Simulation summary

Task: estimate the RPBE result for VTiO3 (01-12) (R-3) (slab: large).
Answer: H adsorption energy (RPBE) 0.22 eV, N adsorption energy (RPBE) 0.23 eV and ΔE_H* − ΔE_N* (RPBE) -0.01 eV

Q: What does RPBE give for Ru4VSi3 (100) (P4/mmm) (slab: large)?
A: The H adsorption energy (RPBE) is -0.50 eV, the RPBE-calculated adsorption energy E_ads for OOH is 2.534 eV and the DFT-RPBE adsorption energy of atomic hydrogen minus that of OOH is -3.03 eV.